| crystal | space group | theory | result |
|---|---|---|---|
| Pd5ScSi | P4/mmm | r2SCAN | Sc-site Vzz -0.89 ×10²¹ V/m²; quadrupole asymmetry parameter for scandium 0.00; size of the Sc NMR quadrupolar coupling CQ 4.76 MHz; highest-frequency Sc NQR line 1.02 MHz; Si-site Vzz 0.14 ×10²¹ V/m²; quadrupole asymmetry parameter for silicon 0.00 |
| Co2Ge2Lu | I4/mmm | r2SCAN | 4s orbital population per Ge atom (occupied states) 1.3; EF-referenced center of mass of the occupied Ge 4s partial DOS -9.75 eV; 4p orbital population per Ge atom (occupied states) 3.1; EF-referenced center of mass of the occupied Ge 4p partial DOS -3.97 eV |